zinc-blende GaAs (F-43m), Sn on Ga's site next to a vacancy of Ga, charge 0, spin 1, about Cs symmetry, nucleus: As with 3 Ga at 2.44 to 2.46 Å, with the most spin; PBEsol on HSE06 geometries (remark: probably depends on the cell's size; rough, as it's sensitive to the k-mesh); CQ(⁷⁵As): 19.8 MHz
rutile germania (P4_2/mnm, #136), (V_{Ge} + As_{Ge}) complex, charge -2, spin 1/2, about C1 symmetry, nucleus: As with 6 O at 1.71 to 1.93 Å, part of the defect, 4.41 Å from the atom with the most spin; PBEsol on HSE06 geometries; CQ(⁷⁵As): 67.4 MHz; Voronoi spin population of the atom: 0.000 electrons
zinc-blende InP (F-43m), As on In's site, charge +1, spin 1/2, about Td symmetry, nucleus: As with 4 P at 2.45 to 2.47 Å, part of the defect, 2.45 Å from the atom with the most spin; r2SCAN on HSE06 geometries; CQ(⁷⁵As): 0.00 MHz; Voronoi spin population of the atom: 0.057 electrons
wurtzite gallium nitride, (Cd_{Ga} + As_{N}) complex, charge 0, spin 1/2, about Cs symmetry, nucleus: As with 3 Ga at 2.27 to 2.28 Å and 1 Cd at 2.47 Å, part of the defect and with the most spin; PBEsol on HSE06 geometries; CQ(⁷⁵As): 188 MHz; Voronoi spin population of the atom: 0.404 electrons
quartz (silica) (P3_221, #154), (Ga_{Si} + As_{Si}) complex, charge +1, spin 1/2, about C1 symmetry, nucleus: As with 4 O at 1.65 to 1.68 Å, part of the defect, 4.39 Å from the atom with the most spin; HSE06 (remark: HSE06, which gave the structure, may spread the hole too far); CQ(⁷⁵As): -40.4 MHz; EFG asymmetry (Vxx − Vyy)/Vzz: 0.51; Voronoi spin population of the atom: 0.000 electrons